DFT results

Compound; Symmetry; Method; Result
Cd₇S₄Te₂Se; #44; PET-MAD-S 1.6 (machine-learned potential); "shear modulus (VRH average) 14.31 GPa; aggregate Young's modulus Y (VRH) 39.22 GPa; frequency of the highest optical mode at Γ in the computed cell 283.5 cm^-1; energy of mixing ΔE_mix (reference states: Cd₇S₄Se₃ and Cd₇S₄Te₃, both in space group Imm2) 0.303 meV/atom; ν_VRH 0.370; polycrystalline longitudinal elastic wave velocity v_l 3.645 km s⁻¹"
GaCa₂SbO₆; #12; PBEsol; "shear modulus (VRH average) 72.78 GPa; aggregate Young's modulus Y (VRH) 190.2 GPa; ν_VRH 0.307; polycrystalline longitudinal elastic wave velocity v_l 7.022 km s⁻¹; polycrystalline transverse sound velocity 3.707 km s⁻¹"
Ba2ScAuO6; Fm-3m; MACE-MPA-0 (machine-learned potential); "shear modulus (VRH average) 70.04 GPa; aggregate Young's modulus Y (VRH) 179.0 GPa; single-crystal elastic constant C11 235.9 GPa; single-crystal elastic constant C12 83.46 GPa; single-crystal elastic constant C44 66.18 GPa; ν_VRH 0.278"
ZnBeTe₂; #31; PET-OMat-S+D3(BJ) (machine-learned potential); "shear modulus (VRH average) 30.07 GPa; aggregate Young's modulus Y (VRH) 76.13 GPa; total-energy difference E − E_P4̄m2 -6.20 meV/atom; ν_VRH 0.266; polycrystalline longitudinal elastic wave velocity v_l 4.133 km s⁻¹; polycrystalline transverse sound velocity 2.334 km s⁻¹"
Mo2SiGe3; Cm; PET-OMAD-S (machine-learned potential); "shear modulus (VRH average) 133.1 GPa; aggregate Young's modulus Y (VRH) 319.3 GPa; ν_VRH 0.200; polycrystalline longitudinal elastic wave velocity v_l 6.495 km s⁻¹; polycrystalline transverse sound velocity 3.979 km s⁻¹; θ_D^el 537.3 K"
RbLi2As; R3m; PBEsol; "shear modulus (VRH average) 8.51 GPa; aggregate Young's modulus Y (VRH) 22.41 GPa; single-crystal elastic constant C11 61.91 GPa; single-crystal elastic constant C12 9.45 GPa; single-crystal elastic constant C13 0.60 GPa; single-crystal elastic constant C33 42.74 GPa"
Al₃AgZr₄; #47; PET-OMAD-S (machine-learned potential); "shear modulus (VRH average) 45.53 GPa; aggregate Young's modulus Y (VRH) 119.6 GPa; ν_VRH 0.313; polycrystalline longitudinal elastic wave velocity v_l 5.244 km s⁻¹; polycrystalline transverse sound velocity 2.734 km s⁻¹; θ_D^el 342.1 K"
Ta2V2WMo; P4mm; PET-OMat-S (machine-learned potential); "shear modulus (VRH average) 42.09 GPa; aggregate Young's modulus Y (VRH) 118.2 GPa; single-crystal elastic constant C11 302.7 GPa; single-crystal elastic constant C12 154.4 GPa; single-crystal elastic constant C13 162.8 GPa; single-crystal elastic constant C33 294.4 GPa"
Ag₃K₃AsP; #160; PET-MAD-S 1.6 (machine-learned potential); "shear modulus (VRH average) 11.12 GPa; aggregate Young's modulus Y (VRH) 29.25 GPa; frequency of the highest optical mode at Γ in the computed cell 308.8 cm^-1; energy of mixing ΔE_mix (reference states: K₃Ag₃P₂ and K₃Ag₃As₂, both in space group R3̄m) 0.931 meV/atom; ν_VRH 0.316; polycrystalline longitudinal elastic wave velocity v_l 3.140 km s⁻¹"
BaPtAl2; R-3m; PET-OMat-S (machine-learned potential); "shear modulus (VRH average) 27.56 GPa; aggregate Young's modulus Y (VRH) 71.19 GPa; single-crystal elastic constant C11 134.5 GPa; single-crystal elastic constant C12 47.44 GPa; single-crystal elastic constant C13 24.87 GPa; single-crystal elastic constant C33 76.36 GPa"
Ni₂ZrLaGe₂; #164; SevenNet-0 (machine-learned potential); "shear modulus (VRH average) 34.38 GPa; aggregate Young's modulus Y (VRH) 93.28 GPa; single-crystal elastic constant C11 178.1 GPa; single-crystal elastic constant C12 101.6 GPa; single-crystal elastic constant C13 82.11 GPa; single-crystal elastic constant C33 119.0 GPa"
Zn₃AsCl₂I; #6; MACE-MPA-0+D3(BJ) (machine-learned potential); "shear modulus (VRH average) 13.72 GPa; aggregate Young's modulus Y (VRH) 35.65 GPa; ν_VRH 0.299; polycrystalline longitudinal elastic wave velocity v_l 3.401 km s⁻¹; polycrystalline transverse sound velocity 1.821 km s⁻¹; θ_D^el 202.1 K"
TaTlF₆; #166; SevenNet-l3i5 (machine-learned potential); "shear modulus (VRH average) 4.85 GPa; aggregate Young's modulus Y (VRH) 13.19 GPa; single-crystal elastic constant C11 31.41 GPa; single-crystal elastic constant C12 18.10 GPa; single-crystal elastic constant C13 10.08 GPa; single-crystal elastic constant C33 15.80 GPa"
cubic CsCdCl3; Pm-3m; PBEsol; "shear modulus (VRH average) 16.25 GPa; aggregate Young's modulus Y (VRH) 42.36 GPa; single-crystal elastic constant C11 64.97 GPa; single-crystal elastic constant C12 21.43 GPa; single-crystal elastic constant C44 13.34 GPa"
CdZnPd₄Ca₄; #12; PET-OMat-S (machine-learned potential); "shear modulus (VRH average) 24.18 GPa; aggregate Young's modulus Y (VRH) 63.81 GPa; ν_VRH 0.320; polycrystalline longitudinal elastic wave velocity v_l 4.033 km s⁻¹; polycrystalline transverse sound velocity 2.076 km s⁻¹; θ_D^el 244.8 K"
ZnAgAsSe₄; #82; SevenNet-l3i5 (machine-learned potential); "shear modulus (VRH average) 11.08 GPa; aggregate Young's modulus Y (VRH) 28.81 GPa; single-crystal elastic constant C11 35.42 GPa; single-crystal elastic constant C12 20.28 GPa; single-crystal elastic constant C13 18.20 GPa; single-crystal elastic constant C33 32.30 GPa"